Calculated properties

compound & space group & system & functional & magnetic moment of Na [μB] & relaxation volume [Å³] & shortest Na-Zr distance [Å] \\
\hline
hexagonal Zr & P6$_3$/mmc & substitutional sodium dopant & r²SCAN & 0 & 0.6 & 3.22 \\